According to PBEsol on r²SCAN geometries, an Zn atom inserted into amorphous SiOCN containing 11% H (charge 0, mean over cells' lowest sites) (remark: not checked against measurements; the glass is a bond-switching model) has a solution energy relative to bulk Zn of 0.68 eV and a solution energy relative to a free Zn atom of -0.90 eV.
At the DD-PBE0 on r²SCAN geometries level, an extra Bi atom in hydrogenated amorphous silicon nitride (SiN:H) with 20% H (charge +3, Fermi level at mid-gap, mean over cells' lowest sites) (remark: not checked against measurements; the glass is a bond-switching model; the guest binds to a flaw of the glass in some cells) shows a solution energy relative to a free Bi atom of 2.87 eV.
According to r2SCAN, an interstitial fluorine atom (Fᵢ) in molybdenum disilicide (I4/mmm) (most stable site, F next to 1 Si and 1 Mo, F taken from F2 gas) (remark: not checked against measurements) has a solution energy without ZPE correction of 2.34 eV and a solution energy E_sol including zero-point energy of 2.38 eV.
According to PBE0-D3(BJ) on r²SCAN+rVV10 geometries, one He atom in a-As₂Se₃ (at one cell's lowest site, centred 3.1 Å from the nearest atom of the undisturbed glass, closest contact He to As 3.20 Å) (remark: not checked against measurements; a learned potential made the glass) has a solution energy E_sol (gas-phase reference, negative = bound) of 0.00 eV.